First-principles data

At the HSE level, H_i (intralayer) in free-standing monolayer 2H-MoSe<sub>2</sub> (remark: such sites, shapes and spins missed their lab check) shows a net spin moment (charge +1) of 0.0 μB, a distance from the H atom to its nearest neighbour, Mo (charge +1) of 1.90 Å, a Bader charge of the H atom (charge +1) of -0.34 e, a net spin moment (charge 0) of 1 μB, a distance from the H atom to its nearest neighbour, Mo (charge 0) of 1.84 Å and a Bader charge of the H atom (charge 0) of -0.28 e. At the harmonic transition-state theory on r2SCAN+rVV10//rev-vdW-DF2 level, the surface reaction SiH<sub>2</sub>I<sub>2</sub>_ads → SiH<sub>2</sub>I_ads + I_ads on CoSi(100), Co/Si termination (remark: the same calculation in rev-vdW-DF2 missed its lab check on barriers; an adsorbate has partly split; it probably has a faster way to split; the slab's lower magnetic state isn't used) shows a log10 of the forward rate constant in s⁻¹ (200 °C) of 10.7, a log10 of the forward rate constant in s⁻¹ (300 °C) of 11.0 and a log10 of the forward rate constant in s⁻¹ (400 °C) of 11.2. According to r2SCAN-D4//ωB97X-D3(BJ), the TiHF<sub>2</sub>⁺ + F + 2e⁻ channel in electron ionization of gaseous TiHF<sub>3</sub> (remark: not checked against measurements) has a thermochemical threshold energy at 0 K of 14.94 eV. At the transition-state theory on ωB97M-V//r2SCAN+rVV10 level, HfCl4 adsorbed on a full inhibitor layer of butylphosphonic acid (bound by BuPO3H2 + OH* → PC4H10O3* + H2O; 3.4 per nm²) on amorphous SiO2 with 4.1 OH per nm² (1.45 nm² cell, gas at 10 Pa) (remark: not checked against measurements; one patch of a glass that a learned potential made; the slab has a lower form; with estimated vibrations) shows a log10 of the equilibrium fractional coverage by the intact molecule, ignoring reactions (250 °C) of 0.0. At the transition-state theory on HSE06-D3(BJ)//r2SCAN+rVV10 with a ωB97M-V cluster correction level, the reaction O-H* + SiH2Cl2 → O-SiH2Cl* + HCl (first ligand exchange) on Si(100)-(2×1) with one Si–OH and one Si–H on every dimer (same-side OH ordering along the row) (simulation cell of area 1.18 nm²) (remark: r2SCAN+rVV10 missed its lab check on barriers) shows a log10 of the rate constant of crossing the barrier in s⁻¹ (from the adsorbed state, 300 °C) of 7.4 and a log10 of the rate constant of crossing the barrier in s⁻¹ (from the adsorbed state, 400 °C) of 8.1. At the a mean-field microkinetic model on r2SCAN+rVV10//rev-vdW-DF2 (worse than guessing on published processes) level, thermal ALD of CuAl2 on Al-terminated θ-CuAl2(001) from Cu(hfac)2, then Al(N(CH3)2)3, then H2 (doses: 10 Pa for 2 s then 100 Pa for 10 s then 100 Pa for 10 s, with 5 s purges, hfac: hexafluoroacetylacetonate) (remark: this model missed its lab check; the precursor already loosens a ligand as it lands; the model has no sink for the precursor's carbon, so any that stays limits growth; saturation is unsure, as dense layers rebuild the surface; no growth of CuAl2, with solid C favoured; that may be false, as this functional puts deposition too far uphill; not yet steady) shows a net Al growth per cycle (400 °C) of -0.050 atoms/nm² and a net Cu growth per cycle (400 °C) of 0.029 atoms/nm². At the r²SCAN level, a Ga atom (bonded to 4 O; 3.27 Å from the defect) at an O vacancy (charge 0; the missing O was bonded to 4 In; nearest metals In at 1.9 Å, In at 2.1 Å, In at 2.2 Å, Ga at 3.3 Å and In at 3.6 Å) in amorphous In-Ga oxide (In:Ga = 1:2) (remark: such values missed their lab check; a learned potential made the glass) shows a quadrupole coupling C_Q of ⁷¹Ga of 5.1 MHz and a field-gradient asymmetry η of 0.83. According to transition-state theory on HSE06-D3(BJ)//r2SCAN+rVV10, the ligand transfer F* + SiCl2(CH3)2 → Cl* + SiFCl(CH3)2, which hands Cl to a top Zr atom (originally bonded to 5 F and 3 O) on fluorinated m-ZrO<sub>2</sub>(-111) with 18.0 F/nm² (cell area 1.33 nm²) (remark: r2SCAN+rVV10 missed its lab check on barriers; the products lie above the transition state; the starting site has a lower form; the surface is metastable, as it has a lower form) has a log10 of the rate of crossing the barrier in s⁻¹ (from the gas at 1 Torr, per free site, 150 °C) of -6.4, a log10 of the rate of crossing the barrier in s⁻¹ (from the gas at 1 Torr, per free site, 250 °C) of -5.1, a log10 of the rate of crossing the barrier in s⁻¹ (from the gas at 1 Torr, per free site, 350 °C) of -4.3, a log10 of the rate constant of crossing the barrier in s⁻¹ (from the adsorbed state, 150 °C) of -2.7, a log10 of the rate constant of crossing the barrier in s⁻¹ (from the adsorbed state, 250 °C) of 0.0 and a log10 of the rate constant of crossing the barrier in s⁻¹ (from the adsorbed state, 350 °C) of 1.8. At the optB86b-vdW level, an α-In<sub>2</sub>Se<sub>3</sub> bilayer with outward-facing fourfold-coordinated sides along the AbBcA BaCcB → AbBcA CbAaC sliding path (under -2% biaxial strain, stacking listed bottom to top, anions in uppercase) (remark: not checked against measurements; a layer's own planes slip at some shifts, so it may keep its form only by symmetry; sensitive to the choice of valence shells) shows an energy of a shear domain wall (Frenkel-Kontorova model) of 0.645 eV/nm, an energy of a tensile domain wall (Frenkel-Kontorova model) of 1.224 eV/nm and a width of a tensile domain wall (Frenkel-Kontorova model) of 6.32 nm. According to rev-vdW-DF2, H transfer from adsorbed Hacac to the Mo(111) surface to form adsorbed acetylacetonate (Hacac: acetylacetone (enol), acac: acetylacetonate) has a O-H distance in the transition state (breaking bond) of 1.32 Å, a magnitude of the transition state's imaginary frequency (rigid slab) of 1351 cm-1, a net Bader charge on the adsorbate in the transition state of -1.50 e and a zero-point correction to the forward barrier of -0.19 eV. At the r2SCAN+rVV10 level, Al cluster with 6 atoms on Ir(111) (lowest-lying isomer found, unreacted with the support) (remark: this method missed its lab check) shows a binding energy per atom against isolated adatoms (positive if bound) of 0.23 eV, an energy per atom relative to the bulk metal of -1.26 eV, a binding energy per atom against free atoms (positive if bound) of 4.99 eV, an energy to split into adsorbed clusters of 4 and 2 atoms of 0.70 eV and an energy to split into adsorbed clusters of 3 and 3 atoms of 0.36 eV. According to HISS, an O vacancy with added 2 F near the interface of HfO2/SiO2 on Si0.75Ge0.25(001) strained to Si (0.1 Å inside the amorphous SiO<sub>2</sub> layer, measured from interface 1 with the upper (001) face of Si<sub>0.75</sub>Ge<sub>0.25</sub>) (remark: one site in one model; not checked against measurements) has a passivation reaction energy (negative if exothermic) exchanging atoms with F2 molecules (Fermi level at mid-gap of Si0.75Ge0.25) of -8.32 eV and a passivation reaction energy (negative if exothermic) from 2 HF, releasing H2 (Fermi level at mid-gap of Si0.75Ge0.25) of -2.24 eV. At the r2SCAN+rVV10 level, the reaction SiH4(g) → SiH3* + H* (dissociative adsorption) at the two atoms of one dimer (bare Ge and bare Ge) on clean, fully strained Si<sub>0.75</sub>Ge<sub>0.25</sub>(001)-2×1, lattice-matched in plane to Si (strain −1.0%) (surface supercell of 2.36 nm²) (remark: this method missed its lab check on barriers; one random arrangement of the alloy) shows an activation barrier (from the adsorbed state) of 0.59 eV, a transition-state energy (relative to the separated reactants) of 0.20 eV, a reverse barrier of 1.79 eV and an overall barrier (largest rise from any state to a later one) of 0.59 eV. According to CCSD(T) with measured sublimation enthalpies and rev-vdW-DF2's formation energy of the solid, the reaction 2 Ni(CO)4(g) + SiH4(g) → Ni2Si(s) + 8 CO(g) + 2 H2(g) has a reaction enthalpy at 298 K of 1.79 eV. At the RPBE//rev-vdW-DF2 level, the reaction Rh(EtCp)* + O* → Rh(cyclo[C(CHCH3)CHCHCHCH])* + OH* on Rh(111) (remark: the barrier may be too low, as DFT didn't follow the whole path) shows an activation barrier from the separately adsorbed reactants of 1.09 eV. At the HSE06 on r2SCAN geometries level, an In atom (bonded to 5 O; 3.57 Å from the defect) at an O vacancy (charge 0; the missing O was bonded to 1 In, 2 Ga and 1 Zn; nearest metals Ga at 1.5 Å, In at 1.9 Å, Zn at 2.0 Å, Ga at 2.4 Å and In at 3.2 Å) in amorphous In-Ga-Zn oxide (In:Ga:Zn = 2:1:3) (remark: such values missed their lab check, which had only other elements; a learned potential made the glass) shows a quadrupole coupling C_Q of ¹¹⁵In of 205 MHz. At the HSE level, LiYGa<sub>4</sub> in P-6m2 (r2SCAN-optimized geometry) shows a mean Fermi velocity of 6.72 ×10⁵ m/s. At the transition-state theory on optB88-vdW//r2SCAN+rVV10 level, the reaction O-H* + Hf(MeCp)2Me(OMe) → O-Hf(MeCp)2Me* + MeOH (Hf(MeCp)2Me(OMe) = methoxo(methyl)bis(methylcyclopentadienyl)hafnium) on OH-terminated a-MoO<sub>3</sub> (4.1 OH/nm²) as a model for molybdenum native oxide (1.46 nm² supercell, gas pressure 10 Pa) (remark: r2SCAN+rVV10 missed its lab check on sticking probabilities; a lower, reacted state exists; an electron probably moves on adsorption; an upper limit; from a constrained structure, not a true saddle; one patch of a glass that a learned potential made; with estimated vibrations) shows a Arrhenius activation energy of the reaction from the adsorbed state (250 °C) of 0.20 eV and a log10 of the rate constant of the reaction from the adsorbed state in s⁻¹ (250 °C) of 9.2. According to HSE06 on r2SCAN+rVV10 geometries, Ga-doped rocksalt AlN with 83.3% of the cation sites substituted (zero stress, one Ga<sub>40</sub>Al<sub>8</sub>N<sub>48</sub> special quasirandom structure (SQS)) (remark: the same calculation in r2SCAN+rVV10 missed its lab check) has an energy relative to the wurtzite phase of 866.6 meV per formula unit. At the ωB97M-V//r2SCAN+rVV10 level, the reaction Zn* + 2 F* + CH3OH(g) → Zn vacancy + ZnF(OCH3)(g) + HF(g) at a top Zn atom (originally bonded to 4 F and 1 O) on fluorinated wurtzite ZnO(10-10), with 11.9 F per nm² (1.34 nm² cell) (remark: r2SCAN+rVV10 missed its lab check on which materials etch; the surface is metastable, as it has a lower form) shows an overall reaction energy per atom removed of 3.07 eV. According to rev-vdW-DF2, Al(acac)Cl adsorbed on Al/Ni-terminated NiAl(110) (acac: acetylacetonate) has a net Bader charge on the adsorbate of 0.46 e, a work function change on adsorption (one adsorbate per 0.94 nm²) of -0.81 eV and a highest harmonic wavenumber of the adsorbate of 3117 cm-1. At the GGA-PBEsol level, magnesium- and titanium-codoped wurtzite AlN, with 16.7% and 16.7% of cation sites occupied, respectively ((0001) film, +2% biaxial strain, one Al<sub>32</sub>Mg<sub>8</sub>Ti<sub>8</sub>N<sub>48</sub> SQS) (remark: not checked against measurements) shows a lattice constant a of 3.257 Å and a lattice constant c of 4.891 Å. At the r2SCAN + T-matrix and Boltzmann transport level, Ta<sub>Al</sub> in 2H-AlN (+2 charge state, 1 × 10²⁰ defects per cm³, excluding scattering by free carriers, isotropic average) (remark: this method missed its lab check on dopants that give free carriers; the defect's scattering is probably a little low) shows a lattice thermal conductivity at 200 K of 131 W/(m K), a lattice thermal conductivity at 400 K of 86.8 W/(m K) and a lattice thermal conductivity at 600 K of 65.5 W/(m K). At the transition-state theory on optB88-vdW//r2SCAN+rVV10 (no better than guessing on published processes) level, the initial uptake of Mo(CO)6 after the inhibitor butanal (100 Pa; a layer with a one-molecule gap in each cell wherever it stays) on bare W(110) versus amorphous Si<sub>3</sub>N<sub>4</sub> with 4.3 NH<sub>2</sub> and 4.3 NH per nm² (p<sub>precursor</sub> = 10 Pa) (remark: r2SCAN+rVV10 missed its lab check on sticking probabilities; first steps on ideal surfaces, not a film's selectivity; one patch of a glass that a learned potential made; the slab has a lower form; this approach missed its lab check on selectivity; uptake on W(110) may be too high) shows a log10 of the uptake rate on W(110) over that on Si3N4 (150 °C) of 10.4, a log10 of the uptake rate on W(110) over that on Si3N4 (250 °C) of 9.2 and a log10 of the uptake rate on W(110) over that on Si3N4 (350 °C) of 8.4. At the r²SCAN level, an In atom (neighbours O at 2.05, 2.13, 2.18, 2.19 and 2.19 Å; nearest metal In at 3.03 Å; 2.13 Å from the defect) at an O vacancy (charge +1; the missing O was bonded to 3 In; nearest metals In at 2.0 Å, In at 2.1 Å, In at 2.9 Å, In at 3.2 Å and In at 3.7 Å) in amorphous In-Zn oxide (In:Zn = 2:1) (remark: not checked against measurements; a learned potential made the glass; it may ionize in a larger cell; this method's Ga and In couplings were 30 to 70% too small in two measured radicals; the isotropic part lacks core polarization; this form is never the stable one in HSE06) shows an isotropic ¹¹⁵In hyperfine coupling of 386 MHz, a principal ¹¹⁵In hyperfine value (smallest in size) of 380 MHz, a principal ¹¹⁵In hyperfine value (middle in size) of 380 MHz and a principal ¹¹⁵In hyperfine value (largest in size) of 398 MHz. At the B3LYP-D4/C-PCM level, the third transition state in the aqueous cleavage of the Sn-O bond of Sn(OH)3-OSi(OH)3 (a cluster model of a silicate of Sn) by HF2⁻ (3 further explicit waters, etchant at 1 mol/L, a path on which the metal first binds the new group; at this point: 2 H transfers) shows a Sn-O distance (bond to the leaving group) of 2.173 Å and a magnitude of the imaginary frequency of 635 cm-1. At the r2SCAN+rVV10 level, a free-standing (011) film of 8 cation layers cut from polar orthorhombic (Pca21) HfO2 (polar axis c, with 1 × (O²⁻ added on the positive face and O²⁻ taken off on the negative face) per 37 Å² cell) (remark: not checked against measurements; it may have no barrier to the lower form; only metastable) shows a mean bond length of O bound to 2 cations (at the polarization's negative face) of 2.04 Å, a mean Bader charge of O bound to 2 cations (at the polarization's negative face) of -1.33 e, a mean bond length of O bound to 3 cations (at the polarization's negative face) of 2.12 Å and a mean Bader charge of O bound to 3 cations (at the polarization's negative face) of -1.32 e. At the HSE level, an O vacancy with added H near the interface of amorphous HfO2 on amorphous InGa3Zn2O8 (1.4 Å into the amorphous InGa3Zn2O8 from interface 1) (remark: one site in one model; includes a wider rearrangement of the stack; a lower structure may be missing; the passivant doesn't stay bonded at the defect; not checked against measurements) shows a binding energy (positive if bound) relative to a free H atom (charge +2 before and after) of 1.33 eV. According to DD-PBE0 on HSE06 geometries, Ge on Si's site next to interstitial O in beta-Si3N4 in P63/m (charge -1, spin 1/2, about C1 symmetry, nucleus: Ge with 4 N at 1.82 to 1.83 Å, part of the defect, 2.71 Å from the atom with the most spin) (remark: this charge is never the stable one) has a quadrupole coupling eQVzz/h of ⁷³Ge of 11.0 MHz and a net spin on the atom (in its Voronoi cell) of -0.004 electrons. At the ωB97M-V//r2SCAN+rVV10 level, CH<sub>3</sub>F(ads) on bare α-phase Al<sub>2</sub>O<sub>3</sub>(0001) (undissociated, 0.73 molecules/nm²) (remark: not checked against measurements) shows an adsorption energy (negative if bound) of -1.06 eV. According to B2GP-PLYP-D3(BJ)//ωB97X-D3(BJ), the gas-phase DEA reaction SnCl(OH) + e⁻ → Sn(OH)⁻ + Cl (remark: not checked against measurements) has a thermochemical threshold energy at 0 K of 3.34 eV. According to rev-vdW-DF2, SiHCl<sub>2</sub>(ads) → SiCl<sub>2</sub>(ads) + H(ads) on Si-terminated CoSi<sub>2</sub>(111) has a Si-H distance in the transition state (breaking bond) of 2.43 Å, a magnitude of the transition state's imaginary frequency (rigid slab) of 50 cm-1, a net Bader charge on the adsorbate in the transition state of -0.46 e and a zero-point correction to the forward barrier of -0.05 eV.